{"compound": "gas-phase reaction W(CO)5(PF3) → W(CO)5 + PF3", "method": "r2SCAN-D4//PBE0-D3(BJ)", "remark": "this method missed its lab check", "bond dissociation enthalpy at 298 K [kJ/mol]": 178.7}